Calculations on C49 hafnium disilicide (No. 63) with RPBE (remark: not checked against measurements) yield a ballistic conductance per area (across the (001) plane) of 0.423 ×10¹⁵ S/m², a ballistic conductance per area (across the (100) plane) of 0.375 ×10¹⁵ S/m², a ballistic conductance per area (across the (010) plane) of 0.227 ×10¹⁵ S/m², a ballistic conductance per area (across the (110) plane) of 0.369 ×10¹⁵ S/m², a ballistic conductance per area (across the (101) plane) of 0.393 ×10¹⁵ S/m² and a ballistic conductance per area (across the (011) plane) of 0.415 ×10¹⁵ S/m².
Calculations on the gas-phase reaction Ru(CO)4(NH3) → Ru(CO)3(NH3) + CO with a collision-limit estimate on ωB97M-V//PBE0-D3(BJ) (remark: not checked against measurements) yield a log10 of an upper bound on the high-pressure rate constant in s⁻¹ (200 °C) of 6.5, a log10 of an upper bound on the high-pressure rate constant in s⁻¹ (300 °C) of 8.5 and a log10 of an upper bound on the high-pressure rate constant in s⁻¹ (400 °C) of 9.9.
With DFT-HSE06, we obtain for chromium replacing hafnium in baddeleyite-type hafnium(IV) oxide (charge +2, spin 1, about C1 symmetry, nucleus: Hf with 7 O at 2.03 to 2.24 Å, 3.08 Å from the atom with the most spin) (remark: a lower, rearranged state exists) a net spin on the atom (in its Voronoi cell) of 0.005 electrons, a net s spin on the atom (in its PAW sphere) of 0.001 electrons, a net p spin on the atom (in its PAW sphere) of 0.001 electrons and a net d spin on the atom (in its PAW sphere) of 0.003 electrons.
Calculations on an O atom (bonded to 3 Zn; to 4 Zn without the defect; 1.59 Å from the defect) at interstitial H (charge +1; as a hydroxyl; nearest metals Zn at 2.3 Å, In at 2.5 Å, Zn at 2.7 Å, Zn at 2.7 Å and Zn at 2.8 Å) in amorphous oxide of In and Zn in the atomic ratio 1:3 with HSE06 on r2SCAN geometries (remark: such values missed their lab check; a learned potential made the glass; includes a lasting rearrangement of the glass; the sign means little, as η is near 1) yield a quadrupole coupling C_Q of ¹⁷O of 1.96 MHz.
With HSE06 on r2SCAN geometries, we obtain for an O atom (bonded to 1 In, 2 Ga and 1 Zn; 3.48 Å from the defect) at an O vacancy holding two H (charge 0; as two H on metals; the missing O was bonded to 2 In and 1 Zn; nearest metals In at 2.0 Å, Zn at 2.1 Å, In at 2.1 Å, Zn at 3.6 Å and Zn at 3.6 Å) in InGaZnO$_{4}$ in a low-density amorphous state at 5.53 g/cm³ (remark: such values missed their lab check; a learned potential made the glass) a quadrupole coupling C_Q of ¹⁷O of -1.49 MHz.
Calculations on the nitrogen–gold neutral-atom pair in isolation (most stable electronic state found, E = 0 for the dissociated atoms) with scalar-relativistic PBE0 (remark: not checked against measurements) yield an interaction energy (0.2 Å apart) of 8666.8 eV, an interaction energy (0.25 Å apart) of 5356.0 eV, an interaction energy (0.3 Å apart) of 3490.8 eV, an interaction energy (0.35 Å apart) of 2344.1 eV, an interaction energy (0.4 Å apart) of 1629.5 eV and an interaction energy (0.45 Å apart) of 1168.8 eV.
With harmonic transition-state theory on r2SCAN+rVV10//rev-vdW-DF2, we obtain for the surface reaction CHCHO_ads → HCO_ads + CH_ads over W(110) (remark: the same calculation in rev-vdW-DF2 missed its lab check on barriers) a log10 of the forward rate constant in s⁻¹ (200 °C) of 6.9, a log10 of the forward rate constant in s⁻¹ (300 °C) of 7.9, a log10 of the forward rate constant in s⁻¹ (400 °C) of 8.7 and a log10 of the backward rate constant in s⁻¹ (300 °C, per site at unit coverages) of -1.7.
With ωB97M-V//ωB97X-D3(BJ), we obtain for the NHCl⁻ + Cl dissociation channel of electron attachment to an isolated NHCl$_{2}$ molecule (remark: not checked against measurements) a thermochemical threshold energy at 0 K of 0.80 eV.
Calculations on the reaction Hf(NMe2)4 → C8H23HfN4* + H* (by C-H scission; Hf(NMe2)4 = tetrakis(dimethylamido)hafnium) at a full inhibitor layer of trichloro(propyl)silane (bound by Si(nPr)Cl3 → SiC3H7Cl2* + Cl*; 2.0 per nm²) on Cu (111), bare (1.48 nm² supercell, gas pressure 10 Pa) with transition-state theory on optB88-vdW//r2SCAN+rVV10 (remark: not checked against measurements; an unconfirmed saddle; assumes that the H is carried off; the inhibitors move aside, over an unknown barrier; with estimated vibrations) yield a log10 of the net rate per site in s⁻¹, ignoring competing reactions (150 °C) of 1.8, a log10 of the net rate per site in s⁻¹, ignoring competing reactions (250 °C) of 0.4 and a log10 of the net rate per site in s⁻¹, ignoring competing reactions (350 °C) of -0.5.
With r2SCAN on HSE06 geometries, we obtain for a pair made of the hydrogen interstitial and germanium replacing aluminum in alpha-aluminum(III) oxide (No. 167) (charge +1, spin 1/2, about C1 symmetry, nucleus: Al with 6 O at 1.83 to 1.99 Å, 3.45 Å from the atom with the most spin) (remark: this charge is never the stable one; the isotropic part lacks core polarization) an isotropic ²⁷Al hyperfine coupling a of 12.9 MHz and an axial ²⁷Al hyperfine coupling b (A∥ = a + 2b) of 1.37 MHz.
With rev-vdW-DF2, we obtain for SiCl$_{2}$CH$_{2}$CHCH$_{2}$ adsorbed on Ni-terminated δ-Ni$_{2}$Si(100) (axes b < a < c) a net Bader charge on the adsorbate of -0.12 e, a work function change on adsorption (one adsorbate per 1.05 nm²) of -0.11 eV and a highest harmonic wavenumber of the adsorbate of 3111 cm-1.
With r2SCAN+rVV10, we obtain for tricarbonyl(trimethylenemethane)ruthenium adsorbed on a full inhibitor layer of butylphosphonic acid (bound by BuPO3H2 + OH* → PC4H10O3* + H2O; 3.4 per nm²) on amorphous SiO$_{2}$ surface bearing 4.1 OH groups per nm² (simulation cell cross-section 1.45 nm²) (remark: not checked against measurements; one patch of a glass that a learned potential made; the slab has a lower form) a molecular adsorption energy (negative if bound) of -0.77 eV.
Calculations on *C$_{2}$H$_{5}$ → *CH$_{3}$ + *CH$_{2}$ on the Si-terminated (112) facet of tetragonal-phase WSi$_{2}$ with optB88-vdW//rev-vdW-DF2 (remark: the same calculation in rev-vdW-DF2 missed its lab check) yield an activation barrier from the adsorbed reactant of 2.55 eV.
With r2SCAN-D4//ωB97X-D3(BJ), we obtain for the gas-phase ion-pair formation e⁻ + GeMeBr → GeBr⁺ + CH3⁻ + e⁻ (remark: not checked against measurements) a thermochemical threshold energy at 0 K of 10.01 eV.
With rev-vdW-DF2, we obtain for an adsorbed P atom on NiSi(111) with mixed Ni–Si termination (axes b < a < c, 1.3 P atoms/nm², most stable site) (remark: this method missed its lab check on pure metals) an adsorption energy (P taken from gaseous PH3 minus 3/2 H2, negative if exothermic) of -1.30 eV.
Calculations on the TaCl$_{2}$(NH$_{2}$) + Cl channel of gas-phase TaCl$_{3}$(NH$_{2}$) dissociation with B2GP-PLYP-D3(BJ)//ωB97X-D3(BJ) (remark: not checked against measurements; a ground state's spin is unsure) yield a bond dissociation energy at 0 K of 4.49 eV.
With RPBE//rev-vdW-DF2, we obtain for the reaction Al(CH3)3* + RuF5* → Al(CH3)3F* + RuF4* on Al-terminated RuAl(100) (remark: this method puts whole depositions too far uphill) a reaction energy (each species adsorbed separately) of -1.78 eV.
With DD-r2SCAN, we obtain for a carbon divacancy in 4H-carborundum (kk configuration on C sites, total magnetic moment 0 μ_B for q = 0 and 1 μ_B for q = -1) (remark: such values missed their lab check) an emission width at 0 K (electron capture at charge 0) of 0.34 eV and an emission width at 0 K (hole capture at charge -1) of 0.37 eV.
Calculations on the reaction BH2* + H* → BH* + H2(g) (elimination from an adsorbed fragment; the group's H leaves with the other site's H) at the two atoms of one dimer (Ge-BH2 and Ge-H) on otherwise H-covered Si(001)-2×1 (2.36 nm² cell) with RPBE//r2SCAN+rVV10 (remark: not checked against measurements; other bonds change too; the initial surface has a lower form; the surface rearranged as it relaxed) yield a reaction energy (to the separated products) of 0.98 eV and a reaction energy (to the adsorbed products, before desorption) of 1.00 eV.
With DFT-r2SCAN, we obtain for Cu at the Σ3 symmetric tilt boundary with (112) boundary plane and [1-10] tilt axis in fcc Ir (most stable site, solute coverage of 1 atom per 0.72 nm²) a shortest Cu-Ir distance from the solute of 2.67 Å, a Bader charge of the Cu solute of 0.39 e and a Voronoi volume of the Cu solute of 14.1 Å³.
Calculations on rock salt Al0.75Sc0.25N with O on 12.5% of the anion sites and compensating vacancies on 4.17% of the cation sites (stress-free, one quasi-random Al34Sc12N42O6 cell) with HSE06 on r2SCAN+rVV10 geometries (remark: not checked against measurements) yield a highest filled level relative to the wurtzite phase's (aligned at the anions) of 0.25 eV and a lowest empty level relative to the wurtzite phase's (aligned at the anions) of -0.71 eV.
With r2SCAN with semicore states, we obtain for an In atom (bonded to 6 O at 2.12 to 2.34 Å) in amorphous multicomponent oxide with In, Ga and Zn cations in a mole ratio of 5:1:3 (sample 1, generated by quenching, no defect introduced) (remark: such values missed their lab check, which had only other elements; a learned potential made the glass) a quadrupole coupling C_Q of ¹¹⁵In of -100 MHz.
With HSE06 on r2SCAN+rVV10 geometries, we obtain for the 180° domain wall on (11-20) in wurtzite Al0.833Lu0.167N (the armchair inversion boundary, one random arrangement of 240 sites) (remark: not checked against measurements) a wall energy of 256 mJ/m².
Calculations on CaPd$_{2}$Ge$_{2}$ (No. 139) (structure optimized with r2SCAN) with PBEsol + Boltzmann transport with a constant relaxation time (remark: the same calculation in r2SCAN missed its lab check on Hall coefficients for a constant mean free path) yield an ordinary weak-field Hall coefficient at 295 K (negative if electron-like) (field along a) of 1.68 ×10⁻¹⁰ m³/C, an ordinary weak-field Hall coefficient at 295 K (negative if electron-like) (field along c) of 0.357 ×10⁻¹⁰ m³/C and an ordinary weak-field Hall coefficient at 295 K (negative if electron-like) (averaged over directions) of 1.24 ×10⁻¹⁰ m³/C.